First-principles data

formula  symmetry  method  electronic density of states near the Fermi level (within about 0.4 eV) [states/eV per atom]
Ta3CrAl2C2  P3m1, trigonal  DFT-PBEsol  0.459